Within DFT (r2SCAN), the neutral Se vacancy in La<sub>2</sub>SbSe (P4/mmm, no. 123) (32-atom cell, from the pure elements) is found to have a formation energy of 5.3 eV.
Within hybrid DFT (HSE06), neutral Ba on the Ca site in CaBa<sub>5</sub> (Amm2, no. 38) (36-atom cell, Ca-rich) (remark: doubtful: it includes the strain energy of another functional's geometry) is found to have a formation energy of 0.0 eV.
Within PET-MAD-S 1.6 (machine-learned potential), neutral Cd on the Hg site in Zn<sub>2</sub>HgCdTe<sub>4</sub> (Amm2, no. 38) (32-atom cell, from the pure elements) is found to have a formation energy of -0.7 eV.
The neutral Ba vacancy in MgCaBa (I4mm, no. 107) (27-atom cell, from the pure elements) was studied in hybrid DFT (HSE06) (remark: doubtful: it includes the strain energy of another functional's geometry), where its formation energy equals 1.3 eV.